{"formula": "NiPd3S4", "sg": "P42/m", "xc": "r2SCAN+SOC", "remark": "The undoped crystal's own electrons and holes change the coefficient by 10 μV/K or more up to 10¹⁸ per cm³ at 300 K, up to 10²⁰ at 600 K and up to 10²¹ at 900 K, and the second set's often at heavier doping and lower temperature too. Those values, of which some even have their sign reversed, hang on the gap, and on giving electrons and holes the same relaxation time. r2SCAN usually makes a gap too narrow. HSE06 gives these bands a gap of 1.06 eV", "ratio of a-axis electrical conductivity to relaxation time at 300 K without doping [×10¹⁸ per Ω m s]": 0.016, "ratio of a-axis electrical conductivity to relaxation time at 600 K without doping [×10¹⁸ per Ω m s]": 0.75, "ratio of a-axis electrical conductivity to relaxation time at 900 K without doping [×10¹⁸ per Ω m s]": 3.4, "conductivity-to-relaxation-time ratio (undoped, c direction, 300 K) [×10¹⁸ per Ω m s]": 0.0081, "conductivity-to-relaxation-time ratio (undoped, c direction, 600 K) [×10¹⁸ per Ω m s]": 0.34, "conductivity-to-relaxation-time ratio (undoped, c direction, 900 K) [×10¹⁸ per Ω m s]": 1.6}